HSE predicts that interstitial H near the interface of SiO2 on relaxed Si0.25Ge0.75(001) (depth 1.8 Å in Si0.25Ge0.75 from interface 2, 1 Ge + 1 Si neighbours for q = +1, 1 Si for q = -1) (remark: one site in one model; this method missed its lab check) has an isotropic Ge-73 hyperfine coupling constant of the atom with the largest spin density, charge state 0 of -99.4 MHz.